Computed values

[TASK] H interstitial near the polar-face interfaces of SiO2 on 4H-SiC, model 3, 2.4 Å into the amorphous SiO2 from interface 2, the C face, (000-1), of 4H-SiC against SiO2, bonded to 1 O at charge +1, bonded to 1 O at charge -1 (remark: one site in one model; includes a wider rearrangement of the stack; its rebonding leaves an atom further out short of a bond; involves a charge that breaks a bond of the interface's own; the H stays a proton, with its electrons on the stack's own atoms; the same calculation in HSE06 missed its lab check): transition level above valence band of 4H-SiC (0/-1) = 1.61 eV